* Nb4AlSnC2 (P-6m2), Ge substituting for C, 1 in 8: DFT-r2SCAN density of states N(E) averaged over approximately EF ± 0.4 eV 0.464 states/eV per atom
* tetragonal Mg₂ScZn(100) surface (I4/mmm), film thickness 9.0 Å: MACE-MPA-0 (machine-learned potential) surface formation energy 0.97 J m⁻²
* trigonal YbCd₂Sb₂ (P3̄m1), point defect V_Yb⁰, 30-atom host supercell, chemical potentials taken from the elemental phases: DFT-PBEsol formation energy 3.06 eV
* Au7Ag2 (P-31m), Zn substituting for Au (next to 6 Ag and 6 Au), 1 in 21: DFT-PBEsol (remark: doubtful) substitution energy -0.15 eV